First-principles data

According to MACE-MPA-0+D3(BJ) (machine-learned potential), an atomically thin sheet of ZrSSe (P3m1) (layer number N = 1) has a cleavage energy of 0.4 J/m².
According to PBE+D3(BJ), a sheet of Cd2I3Cl (R-3m) (1 layer) has a cleavage energy of 0.2 J/m².
According to PBE+D3(BJ), an atomically thin sheet of PbCdTe$_{2}$ (R3m) (2-layer stack) has a cleavage energy of 0.3 J/m².
At the PBE+D3(BJ) level, a sheet of NbS2Cl2 (C2/m) (2 layers) shows a cleavage energy of 0.3 J/m².
According to PBE+D3(BJ), an atomically thin sheet of NbSTe (R3m) (3-layer stack) has a cleavage energy of 0.7 J/m².
According to PBE+D3(BJ), an atomically thin sheet of W$_{2}$MoS$_{3}$Se$_{3}$ (Cm) (layer number N = 1) has a cleavage energy of 0.5 J/m².
According to PET-OMat-S+D3(BJ) (machine-learned potential), an atomically thin sheet of rhombohedral Bi$_{2}$Te$_{3}$ (R$\bar{3}$m) (2-layer stack) has a cleavage energy of 0.4 J/m².
According to rev-vdW-DF2, an atomically thin sheet of AgCrP$_{2}$Se$_{6}$ (C2) (layer number N = 1) has a cleavage energy of 0.3 J/m².
According to DFT-LDA, an atomically thin sheet of C (R$\bar{3}$m) (5-layer stack) has a cleavage energy of 0.2 J/m².
At the PBE+D3(BJ) level, an atomically thin sheet of LaOI (P4/nmm) (layer number N = 1) shows a cleavage energy of 0.3 J/m².
According to PBE+D3(BJ), a sheet of monoclinic InSe (C2/m) (4 layers) has a cleavage energy of 0.5 J/m².
According to r2SCAN+D3(BJ), an atomically thin sheet of GeSSe (P3m1) (3-layer stack) has a cleavage energy of 0.3 J/m².
At the PET-MAD-S 1.6+D3(BJ) (machine-learned potential) level, an atomically thin sheet of ordered In$_{0.5}$Ga$_{0.5}$S (R3m) (2-layer stack) shows a cleavage energy of 0.3 J/m².
At the rev-vdW-DF2 level, an atomically thin sheet of ordered Sn$_{0.5}$Ge$_{0.5}$Bi$_{2}$Te$_{4}$ (C2/m) (layer number N = 1) shows a cleavage energy of 0.3 J/m².
According to r2SCAN+D4, an atomically thin sheet of γ-GaSe (layer number N = 1) has a cleavage energy of 0.2 J/m².
At the r2SCAN+D3(BJ) level, an atomically thin sheet of BiSbSe$_{3}$ (R3m) (layer number N = 1) shows a cleavage energy of 0.3 J/m².
At the PBE+D3(BJ) level, a sheet of Hf2As2BrI (Pmm2) (1 layer) shows a cleavage energy of 0.3 J/m².
At the PET-OMAD-S+D3(BJ) (machine-learned potential) level, an atomically thin sheet of ordered Cd$_{0.5}$Zn$_{0.5}$Cl$_{2}$ (C2/m) (2-layer stack) shows a cleavage energy of 0.3 J/m².
At the PET-OMat-S+D3(BJ) (machine-learned potential) level, an atomically thin sheet of Li$_{3}$AlGa$_{2}$S$_{6}$ (C2) (2-layer stack) shows a cleavage energy of 0.4 J/m².
According to PBE+D3(BJ), a sheet of BiSb3S3Te3 (Cm) (2 layers) has a cleavage energy of 0.5 J/m².
At the DFT-LDA level, a sheet of NbSSe (P63mc) (2 layers) (remark: doubtful: it includes the strain energy of another functional's geometry) shows a cleavage energy of 0.3 J/m².
According to MACE-MPA-0+D3(BJ) (machine-learned potential), a sheet of Bi2Sb2Se3Te3 (Cm) (2 layers) has a cleavage energy of 0.4 J/m².
According to MACE-MPA-0+D3(BJ) (machine-learned potential), an atomically thin sheet of CrBr$_{2}$ (C2/m) (layer number N = 1) (remark: not the ground state) has a cleavage energy of 0.3 J/m².
At the DFT-LDA level, an atomically thin sheet of GaS (P6$_{3}$mc) (2-layer stack) shows a cleavage energy of 0.1 J/m².